Relaxed structures from a DFT study of an O vacancy near the interface of SiO2 on the polar faces of 4H-SiC (model 3)

They can include metastable forms and reference structures, such as a clean host or a free molecule. Learned potentials proposed many of the starting structures, and made any amorphous part.

A periodic cell (C182H16O123Si238), relaxed in HSE06:
559
Lattice="10.6704 11.089 0 -11.524 11.089 0 -0.2774 0.1456 26.3739" pbc="T T T"
C 4.119 4.498 0.603
C 3.257 7.491 0.567
C 3.683 15.574 0.615
C 2.843 18.562 0.59
C -0.974 3.012 0.737
C 1.146 5.219 0.75
C -5.597 9.637 0.689
C 5.497 9.649 0.675
C -3.501 11.873 0.685
C 7.601 11.877 0.672
C -6.5 12.613 0.707
C 4.594 12.614 0.712
C -1.402 14.099 0.744
C 6.699 14.85 0.69
C -4.39 14.853 0.682
C 0.032 0.052 0.752
C 1.951 2.181 0.751
C -1.808 5.967 0.797
C -4.794 6.704 0.773
C 6.306 6.711 0.762
C 0.323 8.172 0.799
C -2.593 8.978 0.82
C 8.505 8.974 0.823
C -8.69 10.408 0.836
C 2.4 10.413 0.835
C -0.399 11.142 0.758
C 1.522 13.27 0.761
C 0.719 16.306 0.757
C -2.234 17.055 0.806
C -0.099 19.258 0.799
Si -7.816 13.842 1.238
Si 0.721 3.497 1.344
Si -2.256 4.242 1.328
Si 2.859 5.745 1.258
Si -6.094 7.934 1.312
Si 4.998 7.942 1.289
Si -6.916 10.882 1.287
Si 4.176 10.885 1.288
Si -1.762 12.351 1.287
Si 9.339 12.352 1.28
Si -4.793 13.116 1.317
Si 6.304 13.113 1.317
Si 3.278 13.835 1.252
Si -2.681 15.331 1.334
Si -5.68 16.071 1.305
Si 5.411 16.066 1.313
Si 2.431 16.822 1.273
Si -0.112 6.455 1.374
Si -3.077 7.203 1.354
Si 2.02 8.659 1.373
Si -0.877 9.445 1.415
Si -3.93 10.178 1.376
Si 7.167 10.181 1.365
Si 0.292 14.584 1.351
Si -0.539 17.543 1.379
Si -3.503 18.292 1.358
Si 1.598 19.743 1.375
Si -1.301 20.533 1.413
Si -9.903 11.632 1.625
Si 1.189 11.632 1.63
C 0.743 3.499 3.234
C -2.247 4.237 3.22
C 2.88 5.733 3.174
C -3.086 7.215 3.237
C -6.094 7.939 3.205
C 5.001 7.941 3.192
C -3.937 10.16 3.247
C 7.16 10.161 3.238
C -6.933 10.887 3.201
C 4.162 10.886 3.201
C -1.801 12.363 3.208
C 9.298 12.364 3.203
C -4.802 13.111 3.205
C 6.296 13.108 3.204
C 3.289 13.848 3.174
C -7.806 13.852 3.166
C 0.314 14.586 3.24
C -2.675 15.325 3.225
C -5.67 16.069 3.195
C 5.425 16.067 3.201
C 2.453 16.817 3.183
C -3.514 18.303 3.239
C -0.103 6.459 3.256
C 2.035 8.666 3.261
C -0.926 9.425 3.29
C -0.529 17.547 3.259
C 1.61 19.753 3.262
C -1.351 20.514 3.288
C -9.913 11.632 3.415
C 1.182 11.631 3.419
Si 2.455 4.004 3.827
Si -3.527 5.474 3.84
Si 4.578 6.216 3.829
Si 6.715 8.432 3.846
Si 5.869 11.385 3.847
Si -3.09 13.597 3.843
Si 8.008 13.598 3.838
Si -6.092 14.346 3.821
Si 5.005 14.343 3.823
Si 2.026 15.089 3.834
Si -3.954 16.563 3.842
Si 4.151 17.303 3.836
Si 0.307 1.793 3.908
Si -0.536 4.736 3.863
Si 1.607 6.944 3.871
Si -1.376 7.695 3.883
Si -4.38 8.431 3.853
Si -7.359 9.169 3.864
Si 3.737 9.167 3.86
Si 0.763 9.884 3.949
Si -2.223 10.651 3.878
Si 8.874 10.652 3.872
Si -5.228 11.387 3.851
Si -8.183 12.139 3.886
Si 2.912 12.135 3.89
Si -0.122 12.881 3.913
Si -0.965 15.825 3.867
Si 1.18 18.032 3.873
Si -1.804 18.785 3.883
Si 0.338 20.974 3.946
C 2.461 4.003 5.732
C -3.522 5.476 5.734
C 4.584 6.218 5.727
C -4.378 8.428 5.745
C 6.717 8.428 5.74
C -5.225 11.384 5.743
C 5.871 11.383 5.739
C -3.09 13.601 5.739
C 8.009 13.602 5.735
C -6.084 14.346 5.721
C 5.013 14.345 5.72
C 2.032 15.09 5.735
C -3.95 16.564 5.737
C 4.157 17.306 5.73
C 0.319 1.789 5.786
C -0.526 4.741 5.755
C 1.61 6.951 5.763
C -1.379 7.695 5.772
C -7.36 9.175 5.757
C 3.737 9.173 5.755
C 0.759 9.9 5.821
C -2.23 10.647 5.768
C 8.866 10.648 5.763
C -8.196 12.137 5.772
C 2.9 12.134 5.774
C -0.109 12.876 5.79
C -0.955 15.829 5.759
C 1.182 18.041 5.764
C -1.807 18.785 5.771
C 0.333 20.991 5.818
Si 6.296 13.111 6.347
Si 5.437 16.073 6.347
Si 0.758 3.516 6.385
Si -2.234 4.244 6.355
Si 2.887 5.722 6.376
Si -0.095 6.466 6.389
Si -3.09 7.201 6.368
Si -6.085 7.937 6.371
Si 5.011 7.936 6.371
Si 2.04 8.668 6.411
Si -0.955 9.415 6.415
Si -3.943 10.149 6.372
Si 7.154 10.148 6.367
Si -6.927 10.895 6.383
Si 4.17 10.893 6.382
Si -9.913 11.644 6.403
Si 1.183 11.641 6.406
Si -1.813 12.373 6.386
Si 9.286 12.374 6.381
Si -4.803 13.112 6.352
Si -7.784 13.866 6.37
Si 3.313 13.863 6.368
Si 0.329 14.603 6.387
Si -2.664 15.332 6.359
Si -5.662 16.074 6.351
Si 2.459 16.81 6.375
Si -0.524 17.555 6.388
Si -3.52 18.29 6.367
Si 1.613 19.759 6.41
Si -1.382 20.505 6.411
C -2.223 4.251 8.235
C -3.081 7.205 8.25
C -4.803 13.11 8.235
C 6.296 13.109 8.227
C 3.308 13.862 8.247
C -2.654 15.338 8.24
C -5.664 16.076 8.238
C 5.437 16.076 8.232
C -3.511 18.292 8.25
C 0.765 3.517 8.273
C 2.884 5.726 8.268
C -0.087 6.478 8.279
C -6.087 7.935 8.258
C 5.01 7.933 8.26
C 2.037 8.675 8.3
C -0.95 9.421 8.304
C -3.939 10.142 8.258
C 7.158 10.141 8.253
C -6.933 10.894 8.264
C 4.164 10.891 8.263
C -9.917 11.645 8.296
C 1.18 11.643 8.299
C -1.808 12.37 8.26
C 9.292 12.371 8.255
C -7.789 13.865 8.252
C 0.335 14.603 8.274
C 2.456 16.814 8.263
C -0.516 17.565 8.277
C 1.61 19.765 8.297
C -1.378 20.51 8.299
Si -3.938 3.755 8.828
Si -4.371 14.845 8.839
Si -0.106 0.059 8.926
Si 2.043 2.285 8.919
Si -0.947 3.006 8.87
Si 4.152 4.493 8.895
Si 1.183 5.242 8.916
Si -1.794 5.982 8.879
Si -4.787 6.714 8.863
Si 6.308 6.712 8.868
Si 3.308 7.439 8.927
Si 0.333 8.198 8.949
Si -2.652 8.917 8.92
Si -5.651 9.659 8.883
Si 5.447 9.657 8.881
Si -8.637 10.403 8.915
Si 2.46 10.401 8.918
Si -0.534 11.148 8.931
Si -3.515 11.873 8.863
Si 7.584 11.872 8.854
Si -6.52 12.628 8.872
Si 4.579 12.626 8.865
Si 1.615 13.373 8.916
Si -1.377 14.093 8.874
Si 3.728 15.58 8.882
Si 0.755 16.329 8.91
Si -2.223 17.069 8.877
Si 2.881 18.528 8.919
Si -0.096 19.286 8.943
Si -3.079 20.005 8.915
C -0.943 2.998 10.748
C -3.929 3.76 10.689
C -4.776 6.719 10.737
C -3.52 11.863 10.734
C 7.581 11.862 10.722
C 4.571 12.626 10.746
C -4.367 14.851 10.704
C -5.205 17.806 10.746
C -0.111 0.068 10.834
C 4.141 4.497 10.792
C 1.178 5.249 10.815
C -1.774 5.99 10.762
C 3.301 7.436 10.838
C -2.638 8.909 10.832
C -5.652 9.653 10.766
C 5.447 9.651 10.764
C -8.639 10.409 10.807
C 2.459 10.407 10.812
C -0.54 11.158 10.84
C -6.53 12.628 10.755
C -9.476 13.382 10.825
C 1.621 13.381 10.821
C -1.375 14.084 10.752
C 3.722 15.582 10.771
C 0.752 16.333 10.807
C -2.202 17.074 10.76
C 2.874 18.524 10.826
C -3.065 19.995 10.826
C 0.342 8.216 10.869
C -0.087 19.301 10.861
Si -2.21 4.253 11.303
Si -5.219 4.99 11.292
Si -4.803 13.115 11.281
Si 6.3 13.115 11.266
Si -2.644 15.34 11.304
Si -5.655 16.084 11.318
Si 0.743 3.522 11.41
Si -3.071 7.162 11.429
Si -6.072 7.921 11.382
Si 5.027 7.922 11.391
Si -3.941 10.142 11.383
Si 7.16 10.143 11.374
Si -6.923 10.895 11.388
Si 4.178 10.894 11.383
Si -9.914 11.652 11.432
Si 1.183 11.652 11.431
Si -1.856 12.386 11.427
Si 9.244 12.388 11.415
Si 0.314 14.608 11.405
Si -3.497 18.25 11.427
Si 2.866 5.713 11.493
Si -0.083 6.487 11.469
Si -9.044 8.7 11.486
Si 2.055 8.7 11.503
Si -0.945 9.443 11.514
Si -7.762 13.873 11.472
Si 3.339 13.874 11.456
Si 2.448 16.794 11.468
Si -0.51 17.57 11.458
Si -1.372 20.53 11.506
C -2.178 4.267 13.125
C -5.235 4.996 13.104
C -4.807 13.096 13.09
C 6.297 13.098 13.072
C -2.617 15.353 13.125
C -5.679 16.096 13.141
C 7.151 10.122 13.245
C 0.717 3.53 13.289
C -6.066 7.886 13.254
C 5.037 7.891 13.265
C -3.953 10.117 13.256
C -6.901 10.89 13.271
C 4.203 10.893 13.265
C -9.912 11.686 13.312
C 1.187 11.689 13.31
C 9.191 12.404 13.336
C 0.286 14.615 13.284
C -3.489 18.202 13.347
C -0.06 6.505 13.388
C -3.068 7.115 13.351
C -9.011 8.729 13.419
C 2.093 8.734 13.445
C -1.91 12.401 13.354
C 3.377 13.883 13.427
C 2.442 16.772 13.425
C -0.484 17.583 13.377
C 2.851 5.698 13.463
C -0.936 9.472 13.474
C -7.726 13.88 13.452
C -1.363 20.558 13.464
Si 0.246 1.806 13.828
Si -2.808 2.667 13.839
Si -4.354 8.357 13.83
Si 6.755 8.365 13.82
Si -5.194 11.43 13.769
Si 5.91 11.436 13.755
Si -0.18 12.893 13.834
Si 4.211 17.232 13.85
Si -0.572 4.775 13.886
Si -3.556 5.274 13.862
Si 4.617 6.161 13.889
Si -8.16 12.119 13.914
Si 2.944 12.128 13.89
Si -3.241 13.755 13.852
Si -5.874 14.4 13.888
Si 5.23 14.4 13.866
Si -1.008 15.855 13.879
Si -3.985 16.365 13.873
Si 2.392 3.925 14.047
Si -1.385 7.695 14.008
Si -7.236 9.166 13.954
Si 3.875 9.175 13.967
Si -2.315 10.669 13.992
Si 8.789 10.677 13.977
Si 1.97 15.01 14.024
Si 1.229 18.093 14.026
Si -1.805 18.781 14.001
Si 1.634 7.025 14.093
Si -10.286 10.001 14.055
Si 0.817 10.008 14.061
C -3.93 3.739 15.081
C -4.357 14.83 15.098
O 0.103 1.864 15.438
O 6.761 8.281 15.442
O -5.06 11.649 15.385
O 6.046 11.672 15.367
O -0.305 12.95 15.448
O -0.847 4.848 15.52
O 4.753 5.995 15.516
H -1.417 7.667 15.49
O -4.386 8.247 15.453
O -8.1 11.924 15.535
O 3.016 11.962 15.51
O -1.311 15.907 15.51
O 4.434 17.016 15.459
H -1.825 18.751 15.483
O -6.861 9.138 15.583
O 4.281 9.15 15.594
O -2.633 10.672 15.625
O 8.485 10.715 15.611
O 2.06 3.631 15.677
O 1.672 7.268 15.741
O -10.083 10.244 15.7
O 1.035 10.268 15.704
O 1.643 14.725 15.656
O 1.354 18.295 15.662
H -3.926 3.732 16.166
H -4.352 14.822 16.183
Si -3.979 11.089 16.447
Si 7.143 11.145 16.427
Si 1.02 2.639 16.509
Si -5.541 8.732 16.476
Si 5.622 8.774 16.475
Si 0.619 13.734 16.507
Si -9.126 11.25 16.585
Si 2.01 11.274 16.563
Si -0.541 4.875 17.105
Si 4.666 6.156 17.114
Si -0.995 15.958 17.091
Si 4.286 17.12 17.054
Si 1.442 17.846 17.214
O -4.794 9.936 17.262
O 6.354 9.988 17.256
O -9.817 12.527 17.326
O 1.32 12.539 17.328
Si 1.748 6.961 17.365
O 7.504 12.333 17.44
O 0.003 3.405 17.502
O 0.666 5.808 17.547
O -5.877 7.515 17.484
O 5.36 7.568 17.508
O -3.593 12.255 17.475
O -0.387 14.515 17.5
O 0.163 16.967 17.476
O 2.751 16.958 17.468
O 3.169 6.261 17.663
O 2.815 10.529 17.737
O -8.39 10.52 17.81
O 5.071 15.928 17.787
O -6.177 15.966 17.806
O -1.748 5.469 18.008
O -2.18 16.543 18.03
O 1.407 18.926 18.416
Si -3.949 12.765 18.943
Si 7.196 12.764 18.944
O -4.569 14.253 18.899
O 6.621 14.269 19.016
Si -5.864 15.179 19.176
Si 5.294 15.174 19.196
Si 2.66 10.475 19.347
Si -1.478 6.242 19.43
O -0.573 7.599 19.375
Si -8.531 10.513 19.422
Si -1.874 17.318 19.448
O -1 18.698 19.432
Si 0.998 8.064 19.486
O 1.257 9.68 19.608
O -7.099 14.246 19.643
O 4.046 14.226 19.613
O -5.002 11.774 19.685
O 6.121 11.772 19.655
Si 0.494 19.28 19.718
O 3.905 9.549 19.834
O -9.948 9.802 19.835
O 8.588 12.674 19.765
O -2.571 12.77 19.794
O -7.277 9.606 19.921
O -2.932 6.67 19.965
O 2.672 11.948 20.041
O -3.321 17.714 20.018
O -8.487 12.006 20.063
O -5.126 5.21 20.326
O -5.533 16.269 20.317
O -0.721 5.159 20.381
O -1.082 16.226 20.362
O 5.936 7.829 20.514
O -5.22 7.863 20.481
Si 3.424 13.223 20.736
Si -4.328 6.547 20.757
Si -7.707 13.242 20.767
Si -4.725 17.583 20.785
O 1.497 7.528 20.97
Si -6.32 8.919 21.026
Si 4.831 8.903 20.997
O 0.955 18.686 21.164
Si -5.259 11.68 21.293
Si 5.872 11.679 21.264
Si 8.653 12.725 21.372
Si -2.507 12.809 21.401
O 4.609 12.602 21.648
O -5.512 10.144 21.732
O 5.612 10.144 21.697
O -6.524 12.601 21.668
O 2.492 14.093 21.726
O -1.598 3.106 21.83
Si -0.738 4.461 21.834
O -8.628 14.101 21.77
Si -1.155 15.574 21.835
O -2.136 14.296 21.867
O -7.265 8.094 22.035
O 3.855 8.124 22.005
O 9.685 11.654 21.986
O -1.432 11.774 22.01
O -3.95 12.335 21.984
O 7.187 12.315 21.954
O 2.859 5.67 22.083
O 2.371 16.749 22.085
Si 2.515 7.25 22.208
O -3.98 6.391 22.333
Si 2.061 18.33 22.291
O 0.277 15.185 22.44
O -4.399 17.38 22.361
O 0.715 4.189 22.451
Si 2.317 4.247 22.627
Si 1.879 15.299 22.61
O -1.499 5.463 22.821
O -1.833 16.676 22.785
O 8.796 9.556 23.28
O -2.367 9.671 23.281
Si -2.867 6.002 23.425
Si 9.506 11.002 23.446
Si -3.251 17.028 23.431
Si -1.616 11.094 23.458
O 2.039 7.608 23.764
O 1.616 18.651 23.853
O -11.223 11.035 24.122
O -0.145 11.065 24.124
O 2.733 4.18 24.207
O 2.286 15.238 24.192
O -2.393 7.295 24.25
O -2.939 18.307 24.344
Si -3.023 8.741 24.43
O 8.574 11.844 24.449
Si -3.471 19.798 24.44
O -3.433 4.999 24.529
O 6.445 8.672 24.515
O -2.516 11.955 24.479
O -3.675 15.89 24.47
O -4.624 8.586 24.556
O 4.825 15.129 24.641
O -6.211 15.298 24.609
O -7.116 9.067 24.694
O 3.95 9.13 24.675
O -5.124 11.057 24.678
O 5.915 11.153 24.687
O -4.489 13.474 24.694
O 6.813 13.556 24.67
O 4.058 6.421 24.754
O 3.656 17.447 24.769
Si 3.149 7.748 25.005
Si 3.925 4.84 25.109
Si -7.914 7.692 25.053
Si 3.48 15.867 25.116
Si -5.701 9.638 25.212
Si 5.366 9.704 25.192
Si -3.954 12.066 25.209
Si 7.163 12.087 25.191
Si -4.758 14.954 25.202
Si 6.322 14.967 25.214
Si -10.705 11.484 25.574
Si 0.383 11.492 25.578
O 1.358 1.966 25.726
O 0.931 13.059 25.735
O -2.544 9.413 25.811
O 8.552 9.384 25.811
O -9.355 10.555 25.803
O 1.728 10.556 25.802
H -1.217 3.182 26.014
H 0.809 5.356 26.026
H 6.052 6.858 26.041
H -6.766 12.741 25.983
H 4.321 12.745 25.988
H -1.645 14.27 26.021
H 0.386 16.443 26.033
H -2.055 6.133 26.081
H -5.051 6.848 26.053
H 0.04 8.33 26.076
H -2.482 17.217 26.091
H -0.38 19.414 26.077
